{"compound": "YMgCu4", "space_group": "F-43m", "system": "(100) surface, ending in half a plane of Mg over 2 Cu", "method": "DFT-r2SCAN", "work function [eV]": 3.84}
{"compound": "1T-ZrSe2", "space_group": "P-3m1, #164", "system": "F substitutional on Se, growth conditions giving the lowest defect formation energy", "method": "r²SCAN+rVV10 with HSE06 band edges", "remark": "further charges may be stable", "formation energy with Fermi level in mid gap [eV]": 0.58}
{"compound": "HfO2", "space_group": "Pca21, #29", "system": "complex of a Mg substitutional on Hf and a Sr substitutional on Hf", "method": "DFT-HSE06", "remark": "the host may rearrange around Mg_Hf–Sr_Hf(0)", "net spin moment (charge 0) [μB]": 0}
{"compound": "MgZn2-type BaMg2 (10-11)", "system": "outermost layer Ba, subsurface Ba and 2 Mg", "method": "DFT-r2SCAN", "work function [eV]": 2.12}